First-principles data

* hydrogenated amorphous silicon carbonitride (a-SiCN:H, 39 at.% H, Si₃₆N₂₂C₂₈H₅₄ cell), one CO molecule, site of lowest insertion energy in one supercell, nearest atom of the unperturbed glass 2.78 Å from its center, tightest contact C–H 2.69 Å, thermal motion neglected: r2SCAN+rVV10 (remark: the glass is a bond-switching model; for the intact gas, which may also react with the glass) harmonic wavenumber of the guest with the glass held still (highest mode) 2180 cm-1, harmonic wavenumber of the guest with the glass held still (2nd highest mode) 170 cm-1, harmonic wavenumber of the guest with the glass held still (3rd highest mode) 100 cm-1, harmonic wavenumber of the guest with the glass held still (4th highest mode) 100 cm-1, harmonic wavenumber of the guest with the glass held still (5th highest mode) 70 cm-1
* organosilicate glass (SiCOH) with one methyl group to each Si (modelled as Si22C22O33H66), one Ar atom, at one cell's bottleneck, centred 1.78 Å from the nearest atom of the undisturbed glass, closest contact Ar to H 2.56 Å, at the transition state: r2SCAN+rVV10 (remark: the glass is a bond-switching model) harmonic wavenumber of the guest with the glass held still (highest mode) 160 cm-1, harmonic wavenumber of the guest with the glass held still (2nd highest mode) 110 cm-1
* BPSG oxide with atomic ratios B/Si = 3/14 and P/Si = 2/14 (simulation cell Si₂₈B₆P₄O₇₅), one CO2 molecule, site of lowest insertion energy in one supercell, nearest atom of the unperturbed glass 2.95 Å from its center, tightest contact C–O 2.94 Å, thermal motion neglected: r2SCAN+rVV10 (remark: the glass is a bond-switching model) harmonic wavenumber of the guest with the glass held still (7th highest mode) 90 cm-1, harmonic wavenumber of the guest with the glass held still (8th highest mode) 70 cm-1, harmonic wavenumber of the guest with the glass held still (9th highest mode) 60 cm-1
* glassy Si₄O₅N₂, one CO2 molecule, transition state for passage through the bottleneck of one cell (ring of 8 Si, 3 N and 5 O), centred 1.88 Å from the nearest atom of the undeformed glass, tightest contact C to O at 2.39 Å: r2SCAN+rVV10 (remark: a learned potential made the glass; for the intact gas, which may also react with the glass) harmonic wavenumber of the guest with the glass held still (highest mode) 2420 cm-1, harmonic wavenumber of the guest with the glass held still (2nd highest mode) 1350 cm-1, harmonic wavenumber of the guest with the glass held still (3rd highest mode) 630 cm-1, harmonic wavenumber of the guest with the glass held still (4th highest mode) 600 cm-1, harmonic wavenumber of the guest with the glass held still (5th highest mode) 300 cm-1, harmonic wavenumber of the guest with the glass held still (6th highest mode) 220 cm-1
* amorphous silicon oxycarbide with 9% C and no H (modelled as Si42C10O64), one Ar atom, at one cell's lowest site, centred 3.4 Å from the nearest atom of the undisturbed glass, closest contact Ar to O 3.41 Å, at rest: r2SCAN+rVV10 (remark: the glass is a bond-switching model) harmonic wavenumber of the guest with the glass held still (highest mode) 40 cm-1, harmonic wavenumber of the guest with the glass held still (2nd highest mode) 30 cm-1
* glassy Ga₂O₃, one H2 molecule, saddle point at a single cell's diffusion bottleneck, in an Ga5O5 ring, centered 1.83 Å from the closest atom of the guest-free glass, closest contact d(H–O) = 1.72 Å: r2SCAN+rVV10 (remark: a learned potential made the glass; bonds of the glass change; for the intact gas, which may also react with the glass) harmonic wavenumber of the guest with the glass held still (highest mode) 4030 cm-1, harmonic wavenumber of the guest with the glass held still (2nd highest mode) 1030 cm-1, harmonic wavenumber of the guest with the glass held still (3rd highest mode) 1010 cm-1, harmonic wavenumber of the guest with the glass held still (4th highest mode) 890 cm-1, harmonic wavenumber of the guest with the glass held still (5th highest mode) 790 cm-1
* amorphous SiC:H with a hydrogen content of 42 at.% (simulation cell Si₄₀C₄₄H₆₀), one N2 molecule, site of lowest insertion energy in one supercell, nearest atom of the unperturbed glass 2.3 Å from its center, tightest contact N–H 2.43 Å, thermal motion neglected: r2SCAN+rVV10 (remark: the glass is a bond-switching model) harmonic wavenumber of the guest with the glass held still (highest mode) 2470 cm-1, harmonic wavenumber of the guest with the glass held still (2nd highest mode) 190 cm-1, harmonic wavenumber of the guest with the glass held still (3rd highest mode) 190 cm-1, harmonic wavenumber of the guest with the glass held still (4th highest mode) 140 cm-1, harmonic wavenumber of the guest with the glass held still (5th highest mode) 100 cm-1, harmonic wavenumber of the guest with the glass held still (6th highest mode) 50 cm-1
* amorphous SiOCN with 11 at.% H (Si₄₀O₄₀N₁₈C₁₀H₁₄ model), one Kr atom, site of lowest insertion energy in one supercell, nearest atom of the unperturbed glass 2.87 Å from its center, tightest contact Kr–H 2.81 Å, thermal motion neglected: r2SCAN+rVV10 (remark: the glass is a bond-switching model) harmonic wavenumber of the guest with the glass held still (highest mode) 40 cm-1, harmonic wavenumber of the guest with the glass held still (2nd highest mode) 30 cm-1, harmonic wavenumber of the guest with the glass held still (3rd highest mode) 20 cm-1
* densified a-SiO₂, one NH3 molecule, site of lowest insertion energy in one supercell, nearest atom of the unperturbed glass 2.12 Å from its center, tightest contact N–Si 1.92 Å, thermal motion neglected: r2SCAN+rVV10 (remark: the glass is a bond-switching model) harmonic wavenumber of the guest with the glass held still (highest mode) 3510 cm-1, harmonic wavenumber of the guest with the glass held still (2nd highest mode) 3500 cm-1, harmonic wavenumber of the guest with the glass held still (3rd highest mode) 3420 cm-1, harmonic wavenumber of the guest with the glass held still (4th highest mode) 1640 cm-1, harmonic wavenumber of the guest with the glass held still (5th highest mode) 1600 cm-1, harmonic wavenumber of the guest with the glass held still (6th highest mode) 1390 cm-1
* hydrogenated amorphous silicon carbonitride (a-SiCN:H, 21 at.% H, Si₄₆N₃₂C₂₆H₂₈ cell), one H2 molecule, activated complex at the bottleneck of one simulation box, ring composition Si8C4N4, nearest atom of the unperturbed glass 1.62 Å from the center, minimum guest–host separation r(H···H) = 1.57 Å: r2SCAN+rVV10 (remark: the glass is a bond-switching model; for the intact gas, which may also react with the glass) harmonic wavenumber of the guest with the glass held still (highest mode) 4200 cm-1, harmonic wavenumber of the guest with the glass held still (2nd highest mode) 780 cm-1, harmonic wavenumber of the guest with the glass held still (3rd highest mode) 620 cm-1, harmonic wavenumber of the guest with the glass held still (4th highest mode) 540 cm-1, harmonic wavenumber of the guest with the glass held still (5th highest mode) 270 cm-1
* amorphous SiO2 with one OH group to six Si (modelled as Si36O75H6), one CH4 molecule, at one cell's lowest site, centred 3.3 Å from the nearest atom of the undisturbed glass, closest contact H to O 2.73 Å, at rest: r2SCAN+rVV10 (remark: the glass is a bond-switching model) harmonic wavenumber of the guest with the glass held still (7th highest mode) 1320 cm-1, harmonic wavenumber of the guest with the glass held still (8th highest mode) 1310 cm-1, harmonic wavenumber of the guest with the glass held still (9th highest mode) 1300 cm-1, harmonic wavenumber of the guest with the glass held still (10th highest mode) 200 cm-1, harmonic wavenumber of the guest with the glass held still (11th highest mode) 140 cm-1, harmonic wavenumber of the guest with the glass held still (12th highest mode) 120 cm-1
* bridged organosilica glass (SiCOH) with 25% CH₂ and 75% O bridges (simulated as Si₃₂C₁₆O₄₈H₃₂), one NH3 molecule, transition state for passage through the bottleneck of one cell (ring of 9 Si, 3 C and 6 O), centred 2.07 Å from the nearest atom of the undeformed glass, tightest contact H to O at 1.94 Å: r2SCAN+rVV10 (remark: the glass is a bond-switching model) harmonic wavenumber of the guest with the glass held still (7th highest mode) 390 cm-1, harmonic wavenumber of the guest with the glass held still (8th highest mode) 320 cm-1, harmonic wavenumber of the guest with the glass held still (9th highest mode) 270 cm-1, harmonic wavenumber of the guest with the glass held still (10th highest mode) 220 cm-1, harmonic wavenumber of the guest with the glass held still (11th highest mode) 140 cm-1
* amorphous Si2N2O, one H2O molecule, at one cell's bottleneck, in a ring of 7 Si, 5 N and 2 O atoms, centred 1.89 Å from the nearest atom of the undisturbed glass, closest contact H to O 1.29 Å, at the transition state: r2SCAN+rVV10 (remark: a learned potential made the glass; for the intact gas, which may also react with the glass) harmonic wavenumber of the guest with the glass held still (highest mode) 2960 cm-1, harmonic wavenumber of the guest with the glass held still (2nd highest mode) 2390 cm-1, harmonic wavenumber of the guest with the glass held still (3rd highest mode) 1790 cm-1, harmonic wavenumber of the guest with the glass held still (4th highest mode) 1210 cm-1, harmonic wavenumber of the guest with the glass held still (5th highest mode) 930 cm-1, harmonic wavenumber of the guest with the glass held still (6th highest mode) 760 cm-1
* Si₃₀C₁₀O₅₅H₃₀ model of organosilicate glass (SiCOH) with a methyl-to-silicon ratio of 1:3, one H2 molecule, most favorable site in one cell, center to nearest glass atom 2.37 Å before insertion, shortest contact after insertion 2.55 Å for H–H, no thermal motion: r2SCAN+rVV10 (remark: the glass is a bond-switching model) harmonic wavenumber of the guest with the glass held still (highest mode) 4360 cm-1, harmonic wavenumber of the guest with the glass held still (2nd highest mode) 280 cm-1, harmonic wavenumber of the guest with the glass held still (3rd highest mode) 250 cm-1, harmonic wavenumber of the guest with the glass held still (4th highest mode) 220 cm-1, harmonic wavenumber of the guest with the glass held still (5th highest mode) 170 cm-1, harmonic wavenumber of the guest with the glass held still (6th highest mode) 150 cm-1
* phosphosilicate glass (PSG) with P:Si = 1:8 (Si₃₂P₄O₇₄ model), one H2O molecule, transition state for passage through the bottleneck of one cell (ring of 8 Si, 1 P and 9 O), centred 2.15 Å from the nearest atom of the undeformed glass, tightest contact H to O at 1.78 Å: r2SCAN+rVV10 (remark: the glass is a bond-switching model) harmonic wavenumber of the guest with the glass held still (7th highest mode) 240 cm-1, harmonic wavenumber of the guest with the glass held still (8th highest mode) 220 cm-1
* organosilicate glass (SiCOH) with two methyl groups to three Si (modelled as Si27C18O45H54), one NH3 molecule, at one cell's lowest site, centred 2.29 Å from the nearest atom of the undisturbed glass, closest contact N to Si 2.03 Å, at rest: r2SCAN+rVV10 (remark: the glass is a bond-switching model) harmonic wavenumber of the guest with the glass held still (highest mode) 3550 cm-1, harmonic wavenumber of the guest with the glass held still (2nd highest mode) 3520 cm-1, harmonic wavenumber of the guest with the glass held still (3rd highest mode) 3420 cm-1, harmonic wavenumber of the guest with the glass held still (4th highest mode) 1630 cm-1, harmonic wavenumber of the guest with the glass held still (5th highest mode) 1620 cm-1, harmonic wavenumber of the guest with the glass held still (6th highest mode) 1300 cm-1